DFT results

Crystal & Case & Method & Remark & Result \\
\hline
adsorbate-free Ru (0001) facet & C atom (in C12H10Mo; bonded to H, 2 C and Mo; one of 7 alike) of reacted Mo(C6H6)2 (split into C12H10Mo (on Ru) and 2 × H (on Ru)), coverage 0.99 per nm² & PBEsol ΔSCF on r2SCAN+rVV10 geometries & not checked against measurements; other products may be lower & core-level C 1s binding-energy shift (relative to C bonded to H, 2 C and Mo in gaseous Mo(C6H6)2, after adding the adsorbate-free surface's work function) -0.13 eV \\
silanol-terminated SiO2 (α-cristobalite, (101) face) with 4.9 single ≡Si–OH sites per nm² & C atom (in C6H17N2OZr; bonded to 3 H and N; C-N 1.44 Å) of the adsorbed product of the step O-Zr(NEtMe)3* + H2O → O-Zr(NEtMe)2(OH)* + HNEtMe (earlier: Zr(NEtMe)4 binds at O-H and loses NEtMe as HNEtMe), coverage 0.61 per nm² & r2SCAN ΔSCF on r2SCAN+rVV10 geometries & not checked against measurements; the product may have lower forms & C 1s BE shift (ref. C bonded to 3 H and N in TEMAZ gas) -0.03 eV; initial-state part of the C 1s shift (relative to C bonded to 3 H and N in gaseous Zr(NEtMe)4) 0.29 eV; final-state (screening) part of the C 1s shift (relative to C bonded to 3 H and N in gaseous Zr(NEtMe)4) -0.32 eV \\
bare Si(100), with buckled dimers (p(2×2)) & C atom (in C5H7O; bonded to 3 H and C; one of 2 alike) of reacted acetylacetone (enol) (split into C5H7O (on Si) and OH (on Si)), coverage 0.85 per nm² & PBEsol ΔSCF on r2SCAN+rVV10 geometries & not checked against measurements; other products may be lower; less sure, as electrons probably drifted into a level that the hole pulls down & C 1s XPS chemical shift vs. C bonded to 3 H and one C (1.49 Å bond to its heavy neighbor) in gaseous acetylacetone -1.19 eV \\
p(2×1)-O/Mo(110) (0.5 ML, threefold hollow) & C atom (in C8H8O2Ru; bonded to 2 H and 2 C; one of 2 alike) of reacted tricarbonyl(1,3-cyclohexadiene)ruthenium (split into C8H8O2Ru (on Mo and O) and CO (on Mo)), coverage 0.89 per nm² & RPBE ΔSCF on r2SCAN+rVV10 geometries & not checked against measurements; other products may be lower & core-level C 1s binding-energy shift (relative to C bonded to 2 H and 2 C in gaseous Ru(chd)(CO)3, after adding the adsorbate-free surface's work function) -1.22 eV \\
hydroxylated monoclinic HfO2(-111) surface (2.3 terminal OH/nm², 2.3 bridging OH/nm²) & C atom (in C6H18N3Zr; bonded to 3 H and N; one of 6 alike) of reacted Zr(NMe2)4 (split into C6H18N3Zr (on Hf and O) and C2H7N (with H from the slab, with no bond to the surface)), coverage 0.76 per nm² & HSE06 ΔSCF on r2SCAN+rVV10 geometries & not checked against measurements; other products may be lower & binding-energy shift of the C 1s photoelectron peak relative to the C site bonded to 3 H and N in the gas-phase TDMAZ precursor -0.09 eV \\